[SCAN] hexagonal AlC2Nb5 (P-6m2): density of states within about 0.2 eV of the Fermi level = 0.570 states/eV per atom
[LDA+SOC] trigonal ordered Si0.5Ge0.25Sn0.25 (P3m1), (10-10) plane strained biaxially by -3%: density of states within about 0.2 eV of the Fermi level = 0.151 states/eV per atom, mean Fermi velocity = 4.345 10⁵ m/s
[HSE] orthorhombic CNb (Cmcm), cell parameters taken from NbB: density of states within about 0.2 eV of the Fermi level = 0.433 states/eV per atom, mean Fermi velocity = 6.841 10⁵ m/s
[vdW-DF-cx] trigonal La2Zn3 (P-3m1), cell parameters taken from Sr2Zn3: density of states within about 0.2 eV of the Fermi level = 1.079 states/eV per atom
[LAK] rhombohedral GaH6Y (R-3m): density of states within about 0.2 eV of the Fermi level = 0.054 states/eV per atom
[PBEsol+D3(BJ)] rhombohedral AuCuSn (R-3m), cell parameters taken from CuInSn: density of states within about 0.2 eV of the Fermi level = 0.394 states/eV per atom
[r²SCAN-L] monoclinic NbZn (P21/m), cell parameters taken from MoZn: density of states within about 0.2 eV of the Fermi level = 0.618 states/eV per atom
[r²SCAN+rVV10] Ta3CrMo2 (P4/mmm), on the lattice of Ta3WMo2: density of states within about 0.2 eV of the Fermi level = 0.904 states/eV per atom
[LDA (VWN)] VTa2N3 (R32), on the lattice of VW2N3: density of states within about 0.2 eV of the Fermi level = 0.065 states/eV per atom
[rev-vdW-DF2] hexagonal HgSnSr (P63mc), ε_[0001] = -2%, uniaxial: density of states within about 0.2 eV of the Fermi level = 0.162 states/eV per atom
[DFT-LDA] orthorhombic Ni5Os (Cmmm): density of states within about 0.2 eV of the Fermi level = 1.398 states/eV per atom
[GGA-PBEsol] cubic Mg5Sr (F-43m): density of states within about 0.2 eV of the Fermi level = 0.556 states/eV per atom, Drude plasma energy (mean over directions) = 5.097 eV, resistivity times mean free path, ρλ (mean over directions) = 14.49 10⁻¹⁶ Ω m²
[HSE] hexagonal CuGaLu (P63/mmc): density of states within about 0.2 eV of the Fermi level = 0.361 states/eV per atom, shear modulus (Hill average) = 56.99 GPa, Young's modulus (Hill average) = 140.0 GPa, elastic constant C11 = 188.2 GPa, elastic constant C12 = 51.83 GPa, elastic constant C13 = 51.62 GPa
[BEEF-vdW] tetragonal CoGeTa (P4/nmm): density of states within about 0.2 eV of the Fermi level = 0.438 states/eV per atom
[r²SCAN] beta-Sn (I41/amd), +1.2% biaxial strain in the (100) plane: density of states within about 0.2 eV of the Fermi level = 0.442 states/eV per atom, mean Fermi velocity = 13.13 10⁵ m/s, Drude plasma energy (mean over directions) = 8.937 eV, resistivity times mean free path, ρλ (mean over directions) = 8.822 10⁻¹⁶ Ω m², energy relative to the unstrained cell = 1.255 meV/atom, mean in-plane stress, positive in tension = 0.729 GPa
[HSE] trigonal CNVW (P3m1), ε_[11-20] = +0.8%, uniaxial: density of states within about 0.2 eV of the Fermi level = 0.085 states/eV per atom